{"formula": "cubic Na2CrO4", "sg": "Fd-3m", "xc": "PBE", "ΔHf [eV per atom]": -1.92, "observed": "Na2CrO4 (Cmcm): formation enthalpy -317.6 kcal/mol (298 K)"}
{"formula": "La2CuCoO6", "sg": "R-3", "xc": "r2SCAN+rVV10", "V/N [Å3/atom]": 11.3}
{"formula": "Tl2AlCrF6", "sg": "I4/mmm", "xc": "r2SCANh", "maximum magnetic moment on an individual atom [Bohr magnetons]": 3.46, "spontaneous magnetization [T]": 0.00, "energy change from FM to the most stable non-FM ordering [meV per magnetic atom]": -21}
{"formula": "Hf3Co4Si4", "sg": "Immm", "xc": "r2SCAN", "K0 [GPa]": 188}
{"formula": "triclinic Zn2(NH3)H(BH4)2(NH2)", "sg": "P1", "xc": "PBE", "ΔHf [eV per atom]": -0.14}
{"formula": "LiCoN", "sg": "Pmma", "xc": "r2SCAN", "ΔHf [eV per atom]": -0.18}
{"formula": "Na3MoO3F3", "sg": "R3", "xc": "DD-r2SCANH with spin-orbit coupling", "computed VBM–CBM gap [eV]": 8.06}
{"formula": "tetragonal ordered BaHg0.5Cd0.5Te2", "sg": "I-42m", "xc": "HSE06", "computed VBM–CBM gap [eV]": 1.47}
{"formula": "MgAl3GeS5", "sg": "P-3m1", "xc": "r2SCAN", "ΔHf [eV per atom]": -1.16}
{"formula": "monoclinic Hg2CdO2", "sg": "C2/m", "case": "gap: HSE06, wavelength: 589, thickness: 500", "xc": "r2SCAN", "computed Kane energy at the minimum direct band gap [eV]": 0.00}
{"formula": "A15 Zr3Pb", "xc": "r2SCAN", "ΔHf [eV per atom]": -0.24}
{"formula": "Zn2GaPN4", "sg": "I-42m", "xc": "DD-r2SCANH with spin-orbit coupling", "computed VBM–CBM gap [eV]": 3.88}
{"formula": "trigonal LiCoFeF6", "sg": "P321", "xc": "r2SCAN+U", "V/N [Å3/atom]": 11.1}
{"formula": "orthorhombic MnOF2", "sg": "Cmc21", "xc": "r2SCAN+rVV10", "V/N [Å3/atom]": 10.6}
{"formula": "orthorhombic PdNbS2", "sg": "Pmna", "xc": "r2SCAN+rVV10", "ΔHf [eV per atom]": -0.72}
{"formula": "tetragonal MgRuO4", "sg": "I41md", "xc": "r2SCAN", "remark": "the magnetic order is undecided", "magnetic moment [Bohr magnetons per atom]": 0.33}